Calculated properties

transition-state theory with Eckart tunneling on ωB97M-V//ωB97X-D3(BJ) run on the gas-phase abstraction Nb(CH3)3Cl2 + O → Nb(CH2)(CH3)2Cl2 + OH (remark: not checked against measurements; the pair may be trapped as a complex) finished: log10 of the rate constant in cm³ molecule⁻¹ s⁻¹ (100 °C, high-pressure limit) = -13.1, log10 of the rate constant in cm³ molecule⁻¹ s⁻¹ (200 °C, high-pressure limit) = -12.7, log10 of the rate constant in cm³ molecule⁻¹ s⁻¹ (300 °C, high-pressure limit) = -12.4, log10 of the rate constant in cm³ molecule⁻¹ s⁻¹ (400 °C, high-pressure limit) = -12.1
r2SCAN meta-GGA run on Zn at the (21-31) twin boundary in hcp Ru, substituting for Ru, 1.07 solute atoms per nm² finished: shortest Zn-Ru distance = 2.60 Å, Bader charge of the Zn solute = 0.30 e, expansion normal to the boundary, relative to the clean one = 0.01 Å
r2SCAN on r2SCAN+rVV10 geometries run on non-crystalline SiOₓ of composition x = 1.75 (Si40O70 cell), reaction Si-Si + NH3 → Si-NH2 + H-Si of one molecule with one Si-Si bond, one typical site, d(Si–Si) = 2.35 Å, attacked Si bound to 3 O + 1 Si, leaving Si to 3 O + 1 Si, ∠(attacked–leaving–neighbor) = 102°, 103°, 132° (remark: barely checked against measurements; the glass is a bond-switching model; other bonds change too; probably about 0.2 eV too low, to judge by coupled cluster on molecules) finished: transition-state energy (relative to the free gas and the empty glass) = 2.60 eV, activation barrier (from the molecule's lowest state beside the bond) = 2.93 eV
r2SCAN+rVV10 on rev-vdW-DF2 geometries run on bare Ni(111), ordered monolayer of the carboxylic acid C13H10O2 (R-COOH → RCOO* + ½ H2, R = biphenyl-4-yl), 3.21 molecules per nm², 1 per cell (remark: not checked against measurements; uncertain by about 0.2 μB) finished: change in the ferromagnetic slab's spin moment on coating = 0.2 μB per molecule
BEEF-vdW on rev-vdW-DF2 geometries run on bare θ-TaN(0001), ending in Ta, ordered monolayer of the phosphonic acid C8H19O3P (R-PO(OH)2 → RPO3H* + ½ H2, R = octyl), 4.48 molecules per nm², 1 per cell (remark: this kind of calculation missed its lab check; such changes were mostly too negative) finished: change in work function on coating = -3.34 eV
r2SCAN meta-GGA run on GaN (P63mc) with Sc on 6.25% of the Ga sites (2.7×10²¹ cm⁻³), periodic array of neutral dopants, at the undoped r2SCAN lattice, site symmetry 3m (remark: not checked against measurements) finished: mean nearest-neighbor distance of Sc = 2.041 Å, shortest nearest-neighbor distance of Sc = 2.032 Å, longest nearest-neighbor distance of Sc = 2.067 Å, displacement of Sc from the lattice site = 0.01 Å, mean nearest-neighbor distance of the replaced atom in the undoped host = 1.948 Å
rev-vdW-DF2 run on CH3CHNH_ads on platinum (111) (remark: this method missed its lab check) finished: adsorption energy (negative if bound) = -1.49 eV, formation energy (against CH4(g), NH3(g) and H2(g)) = 1.23 eV
HSE06 on r2SCAN+rVV10 geometries run on wurtzite AlN with Mg on 25% of the cation sites and Zr on 25% of the cation sites, with the dopants confined to every second basal plane, stress-free, Al24Mg12Zr12N48 cell, uniform polarization reversal through the layered hexagonal structure (remark: not checked against measurements) finished: switching barrier = 57.3 meV per formula unit
r2SCAN meta-GGA run on cubic boron arsenide (space group F-43m, cubic), H interstitial, total magnetization (μB): 1 for q = 0, 0 for q = -1, metastable minimum for q = 0 (remark: this method missed its lab check) finished: transition level above valence band (0/-1) = 0.43 eV, transition level below conduction band (0/-1) = 0.94 eV
r2SCAN meta-GGA run on Co (cobalt) (space group Fm-3m, cubic), interstitial C paired with Ti substituting for Co, 108-site supercell, pair separation 3.05 Å, 3 common host neighbors, C coordinated by 6 Co finished: shortest C-Co distance = 1.86 Å
r2SCAN on HSE06 geometries run on alpha-quartz silica (space group P3221, trigonal), Hg dopant on a Si site, charge +1, spin 3/2, about C1 symmetry, nucleus: O with 1 Si at 1.62 Å and 1 Hg at 1.93 Å, 2.97 Å from the atom with the most spin (remark: a lower, rearranged state exists; the ground state is unsure) finished: quadrupole coupling eQVzz/h of ¹⁷O = -5.44 MHz, net spin on the atom (in its Voronoi cell) = 0.203 electrons
HSE06 + transition-state theory with r2SCAN prefactors run on single F-for-O substitution in an amorphous oxide with cation composition In:Ga:Zn = 2:2:1, mean across sites (remark: a learned potential made the glass; not checked against measurements; a lower hop is often missed; one hop doesn't show how mobile it is) finished: log10 of the lowest-barrier hop's rate per second (charge +1, F moves to another place, at 100 °C) = -9.2, log10 of the lowest-barrier hop's rate per second (charge +1, F moves to another place, at 250 °C) = -2.8, log10 of the lowest-barrier hop's rate per second (charge +1, F moves to another place, at 400 °C) = 0.7
HSE06-D3(BJ)//r2SCAN+rVV10 run on bulk LaCl3 (space group P63/m), etch reaction LaCl3(s) + 2 N2H4(g) → LaCl3(N2H4)2(g) (remark: only r2SCAN+rVV10 has a lab check's verdict) finished: overall reaction energy per atom removed = 1.15 eV
r2SCAN with semicore states run on amorphous oxide with a metal composition of In:Ga:Zn = 2:3:1, Zn atom (bonded to 4 O at 1.89 to 2.02 Å) (the lower in coupling of 2 such), sample 6, generated by quenching, no defect introduced (remark: such values missed their lab check; a learned potential made the glass; the sign means little, as η is near 1) finished: quadrupole coupling C_Q of ⁶⁷Zn = 15.2 MHz
PBEsol on HSE06 geometries run on tetragonal germania, N dopant on an O site adjacent to a N dopant on an O site, charge -1, spin 1/2, about C1 symmetry, nucleus: Ge with 5 O at 1.87 to 1.93 Å and 1 N at 1.90 Å, 1.9 Å from the atom with the most spin (remark: the isotropic part lacks core polarization) finished: isotropic ⁷³Ge hyperfine coupling a = 16.0 MHz, axial ⁷³Ge hyperfine coupling b (A∥ = a + 2b) = 0.29 MHz
HSE06 hybrid DFT run on substitutional defect As_Sn in an unsupported 1T-SnSe2 sheet one monolayer thick (remark: a lower bound, as the guest's own compounds aren't counted; not checked against measurements) finished: formation energy when neutral (Sn-rich, with As from solid As) = 1.67 eV, formation energy when neutral (Se-rich, with As from solid As) = 0.45 eV